DFT results

| compound | space group | functional | remark | result |
|---|---|---|---|---|
| Tl2HSBr | P21/m | AM05 | doubtful: it includes the strain energy of another functional's geometry | formation enthalpy -0.45 eV atom⁻¹ |
| AgAlS₄Sn | I-4 | HSE06 | - | calculated minimum vertical band gap 2.925 eV |